Crystal; Space group; Functional; Width of the photon-energy range with hyperbolic dispersion [eV]; Mean ε2 over 800–2500 nm (interband only, no Drude term)
orthorhombic La₂Pd₂Pt₆P; Amm2, No. 38; r²SCAN; 0.00; 39
tetragonal VWMo; I4mm, No. 107; r²SCAN; 0.00; 39
orthorhombic Ca₂LaIn₃; Cmmm, No. 65; r²SCAN; 0.00; 32
NiCuBi; P4/nmm; r²SCAN; 0.00; 32
trigonal PdPtAg; P3m1, No. 156; r²SCAN; 0.00; 41
monoclinic InHf₂Te₄; P2/m, No. 10; r2SCAN+rVV10; 0.48; 5.9
Y2Co3Si; R-3m; r²SCAN; 0.00; 45
tetragonal Sr₂PdPt₃In₄; P4̄m2, No. 115; r²SCAN; 0.00; 40